First-principles data

PBE+D3(BJ) run on YScCl6 (space group R3), sheet, 1 layer finished: mean NN distance = 2.514 Å, geometric thickness (center to center of the outermost atoms) = 2.901 Å, cell length a = 6.576 Å
GGA-PBEsol run on Pt-Cu compound PtCu3 (space group No. 12), (010) surface, 6.8 Å thick finished: mean NN distance = 2.493 Å, vertical distance between the film's topmost and bottommost nuclei = 5.235 Å, shortest interatomic distance = 2.466 Å
GGA-PBE run on Fe-Co compound Fe3Co (space group No. 65), (010) surface, 6.0 Å thick finished: mean NN distance = 2.431 Å, vertical distance between the film's topmost and bottommost nuclei = 4.049 Å, shortest interatomic distance = 2.382 Å
GGA-PBE run on 1T-PtTe2 (10-10), 10.5 Å thick finished: mean NN distance = 2.675 Å, vertical distance between the film's topmost and bottommost nuclei = 9.114 Å, shortest interatomic distance = 2.674 Å